Computed values

formula & space group & case & functional & density of states within about 0.4 eV of the Fermi energy [states/eV per atom] \\
\hline
hexagonal NiSe & P6$_3$/mmc, #194 & $\mathrm{Al_{Ni}}$, 1-in-16 replacement & DFT (PBEsol) & 0.656 \\